Q: What does vdW-DF-C09 give for CuTaO3 [R-3c]?
A: The volume is 11.0 Å³/atom.

Task: estimate the PBEsol result for PbSrTi2O6 [P4mm].
Answer: volume 12.0 Å³/atom